## RhAl (rhodium aluminide) (Pm-3m), interstitial Cl diffusion, at 1 bar Cl2, assuming a dilute solution and no compound formation
r2SCAN+rVV10 + harmonic transition-state theory on rescaled r2SCAN geometries and vibrations results
remark: not checked against measurements; the small cell strains the interstitial, raising its energy; the small cell strains the saddle, raising its energy
log10 of the permeability in atoms/(m s) (100 °C): -84.9
log10 of the permeability in atoms/(m s) (400 °C): -39.1
log10 of the permeability in atoms/(m s) (800 °C): -17.9

## interstitial H in a stack of monoclinic HfO2(010) sandwiched between Mo(110) electrodes, 3.2 Å deep in the electrode from interface 1, areal density 9.4×10¹³ cm⁻²
HSE06 results
remark: one site in one model; not checked against measurements
formation energy at the electrode's Fermi level (against H2 molecules): 0.34 eV

## aqueous reaction of water with the SiO2 model cluster Si(OSiH3)(OH)F-OSiH3 that breaks the Si–O bond, associative mechanism, in pure water, 3 extra water molecules treated explicitly
LC-ωPBE-D3(BJ)/SMD//B3LYP-D4 results
remark: this method missed its lab check; the change with temperature is unreliable
log10 of the Eyring rate per bond in s⁻¹ (80 °C, in pure water): 3.1
log10 of the Eyring rate per bond in s⁻¹ (160 °C, in pure water): 3.3

## single Rh adatom at a B-type step on Rh(111) with Ag in every other edge site
RPBE results
remark: the same calculation in r2SCAN+rVV10 missed its lab check on barriers; the adatom is metastable, as it's lower once it enters or rearranges the surface; the added element's arrangement is assumed
hopping barrier on the upper terrace: 0.215 eV
hopping barrier along the step's foot: 0.516 eV
barrier for descending the step by a hop, from its upper edge: 1.219 eV
Ehrlich-Schwoebel barrier by a hop (descent saddle less terrace saddle): 0.915 eV
barrier for descending the step by exchange, from its upper edge: 0.370 eV
Ehrlich-Schwoebel barrier by exchange (descent saddle less terrace saddle): 0.066 eV

## surface reaction OH(ads) → H(ads) + O(ads) on Ni(111)
RPBE//rev-vdW-DF2 results
activation barrier from the adsorbed reactant: 1.05 eV

## Al2SiO5 in the amorphous state, one H2O molecule, at the bottleneck of one simulation cell, within a ring of 6 Al, 3 Si and 9 O, centered 1.45 Å from the nearest atom of the unperturbed glass, shortest contact H···O 1.65 Å
PBE0-D3(BJ) on r2SCAN+rVV10 geometries results
remark: not checked against measurements; a learned potential made the glass; bonds of the glass change; for the intact gas, which may also react with the glass; one of the path's saddles is unconfirmed, so the barrier may be too low; a lower path may be missing
barrier to permeation (highest point of the easiest path through the glass, relative to the free gas): 0.89 eV
barrier to diffusion (highest point of the easiest path through the glass, relative to the lowest site): 2.03 eV

## Si(110) slab with H atoms on the remaining surface sites, band of the twist of SiH2 bonded to two Si (mixed with the rock of SiH3 bonded to Si; one mode per cell) at the reacting site before the step Si2H5* → SiH* + SiH4(g) (at two bonded surface atoms (Si-Si2H5 and Si-H)), 1.3 nm² per periodic cell
rev-vdW-DF2 results
harmonic wavenumber: 658 cm-1

## layered h-GaN (constrained flat) with 33.3% Sc on the cation sublattice and the dopants successively filling adjacent c-planes, supercell of Ga32Sc16N48, σ_ij = 0 for all components
r2SCAN+rVV10 results
remark: the same calculation in HSE06 missed its lab check
computed band gap (counting any defect levels): 2.02 eV

## monoclinic gallium oxide, As on the Ga site (AsGa), neutral defects on octahedrally coordinated Ga sites at 1×10²⁰ cm⁻³
r2SCAN + T-matrix and Boltzmann transport results
remark: this method missed its lab check
mean phonon-defect scattering rate from the mass change alone (1.5 THz): 0.0025 ns⁻¹
mean phonon-defect scattering rate from the mass change alone (2 THz): 0.0095 ns⁻¹
mean phonon-defect scattering rate from the mass change alone (3 THz): 0.054 ns⁻¹
mean phonon-defect scattering rate from the mass change alone (4 THz): 0.44 ns⁻¹
mean phonon-defect scattering rate from the mass change alone (6 THz): 0.47 ns⁻¹

## V_O in a-Ga-Zn-O (Ga:Zn = 1:2), E_F = E_CBM, μ = ½E(O2)
HISS results
remark: a learned potential made the glass; not checked against measurements
standard deviation over samples of the lowest formation energy plus long-range migration barrier (charge +2): 0.22 eV

## amorphous-phase Co20Al80, melt-quench model
PBEsol results
remark: a learned potential made the glass
shortest distance from Co to the nearest Co: 2.56 Å
shortest distance from Co to the nearest Al: 2.28 Å
shortest distance from Al to the nearest Al: 2.50 Å

## adlayer of EtCp on Ru(10-11), slab cell with a surface area of 1.59 nm²
optB88-vdW//rev-vdW-DF2 results
remark: not checked against measurements; a forced packing, past saturation
mean formation energy per adsorbate (4.4 per nm², against CH4(g) and H2(g)): 6.53 eV

## NH(ads) on RuAl(110), mixed Al–Ru termination, slab cell with a surface area of 1.01 nm²
optB88-vdW//rev-vdW-DF2 results
remark: not checked against measurements
mean formation energy per adsorbate (1.0 per nm², against NH3(g) and H2(g)): -0.60 eV
mean formation energy per adsorbate (3.9 per nm², against NH3(g) and H2(g)): -0.61 eV
mean formation energy per adsorbate (5.9 per nm², against NH3(g) and H2(g)): -0.56 eV
mean formation energy per adsorbate (7.9 per nm², against NH3(g) and H2(g)): -0.50 eV
mean formation energy per adsorbate (9.9 per nm², against NH3(g) and H2(g)): -0.43 eV
mean formation energy per adsorbate (11.8 per nm², against NH3(g) and H2(g)): -0.36 eV

## formation of MoBr4* and NH* from Mo(NH)Br4* on the Mo/N-terminated (001) facet of β-phase Mo2N
harmonic transition-state theory on optB88-vdW//rev-vdW-DF2 results
remark: the same calculation in rev-vdW-DF2 missed its lab check on barriers; further bonds break past the saddle
log10 of the forward rate constant in s⁻¹ (200 °C): 3.9
log10 of the forward rate constant in s⁻¹ (300 °C): 5.7
log10 of the forward rate constant in s⁻¹ (400 °C): 6.9
log10 of the backward rate constant in s⁻¹ (300 °C, per site at unit coverages): -1.4

## extra Zn atom in PSG with P:Si = 1:8, q = 0 e, averaged over the simulation cells
r2SCAN results
remark: the glass is a bond-switching model; an electronic state is unsure
Bader charge of Zn (at the transition state of migration): 0.57 e
net spin moment (at the transition state of migration): 0 μB
distance from Zn to its nearest atom (at the transition state of migration): 2.20 Å
strain energy of the glass (at the transition state of migration): 2.58 eV

## the reaction SiBr2Cl2* → SiBr2Cl* + Cl* on Si-terminated TiSi(210) (axes b < c < a)
harmonic transition-state theory on rev-vdW-DF2 results
remark: this method missed its lab check on barriers; only an estimate, as no saddle converged
log10 of the forward rate constant in s⁻¹ (200 °C): 9.3
log10 of the forward rate constant in s⁻¹ (300 °C): 9.9
log10 of the forward rate constant in s⁻¹ (400 °C): 10.2
log10 of the backward rate constant in s⁻¹ (300 °C, per site at unit coverages): -7.1
log10 of the reaction probability per collision from the gas (300 °C): -1.2